Simulation summary

- Pb3Si5C4Ge4 (space group Pm): PET-OMat-S (machine-learned potential) shear modulus (Hill average) 29.07 GPa, Young's modulus (Hill average) 76.35 GPa
- Hf2Nb2VC5 (space group R3m): PET-MAD-S 1.6 (machine-learned potential) shear modulus (Hill average) 171.1 GPa, Young's modulus (Hill average) 416.7 GPa, elastic constant C11 467.1 GPa, elastic constant C12 131.4 GPa, elastic constant C13 142.2 GPa, elastic constant C33 451.4 GPa
- AlMgLuC2 (space group P-4m2): PET-OMAD-S (machine-learned potential) shear modulus (Hill average) 87.03 GPa, Young's modulus (Hill average) 208.7 GPa, elastic constant C11 227.4 GPa, elastic constant C12 92.34 GPa, elastic constant C13 25.08 GPa, elastic constant C33 300.7 GPa
- Ta4WCN4 (space group P3m1): PET-OMat-S (machine-learned potential) shear modulus (Hill average) 195.4 GPa, Young's modulus (Hill average) 490.2 GPa, elastic constant C11 600.2 GPa, elastic constant C12 187.3 GPa, elastic constant C13 182.8 GPa, elastic constant C33 693.2 GPa